When a neutral N vacancy (next to 2 Ca, 3 Y and 1 Zr) in CaY3Zr2N6 [C2/m] (36-atom cell, from the pure elements) is calculated with PET-OMAD-S (machine-learned potential), the E_form is 3.5 eV.
When monoclinic ordered Sn₀.₁₂₅Ge₀.₈₁₂₅Si₀.₀₆₂₅ [No. 8] is calculated with DFT-r2SCAN, the near-Fermi-level density of states (DOS, window half-width ≈ 0.4 eV) is 0.041 states/eV per atom.
When the (010) surface of GaAlN2 [Pna21] (9.4 Å film) is calculated with DFT-PBEsol, the valence band maximum below the vacuum level is 5.9 eV.
We ran HSEsol on monoclinic Rb₂VF₂Cl₄(110) [No. 12] (11.2 Å thick layer) and found that its total magnetic moment per atom is 0.1 Bohr magnetons per atom.
We ran DFT-HSE06 on Ba substituting for Sr (next to 1 Au and 2 Pd) in Sr8Pd5Au [I-4] (1 in 16) and found that its substitutional energy is 0.0 eV.
We ran DFT-r2SCAN on TaV3N3 [C2/m] and found that its near-Fermi-level density of states (DOS, window half-width ≈ 0.4 eV) is 0.567 states/eV per atom and its alloy formation enthalpy from the I4/mmm parent compounds V₄N₃ and Ta₄N₃ is 21.48 meV/atom.
We ran r2SCAN+rVV10 on L12 PtNi3 [Pm-3m] (remark: doubtful: the cells may be in different spin or electronic states, so their differences needn't come from the stated change) and found that its near-Fermi-level density of states (DOS, window half-width ≈ 0.4 eV) is 1.125 states/eV per atom, its spin polarization near the Fermi level is -72.12 % and its largest on-site spin moment is 0.892 Bohr magnetons.
We ran DFT-PBEsol on a neutral O vacancy (site 2 of 2) in NaBaTa2O6 [Cmmm] (30-atom cell) and found that its near-Fermi-level density of states (DOS, window half-width ≈ 0.4 eV) is 0.229 states/eV per atom.
When face-centered cubic palladium(111) (4.5 Å thick layer) is calculated with optB88-vdW, the near-Fermi-level density of states (DOS, window half-width ≈ 0.2 eV) is 2.576 states/eV per atom.
When monoclinic BaLaAlS₄ [No. 11] is calculated with RS-DDH, the calculated largest eigenvalue gap in the neighborhood of the Fermi level is 3.057 eV and the calculated E_gap (HOMO-LUMO) is 3.057 eV.
We ran EAM (force field) on Pt2NiCu3 [I41/amd] and found that its G_Hill is 53.43 GPa, its polycrystalline Young's modulus (Hill) is 145.7 GPa, its elastic stiffness c11 is 211.1 GPa, its elastic stiffness c12 is 153.7 GPa, its elastic stiffness c13 is 161.2 GPa and its elastic stiffness c33 is 224.1 GPa.
When O substituting for S in TiS [P-6m2] (1 in 18) is calculated with DFT-PBEsol, the near-Fermi-level density of states (DOS, window half-width ≈ 0.4 eV) is 0.311 states/eV per atom.